Simulation summary

monoclinic Ca3YHf2As6 (010) (C2/m, #12), slab thickness = 5.9 Å by MS0 → density of states within about 0.2 eV of the Fermi energy 0.443 states/eV per atom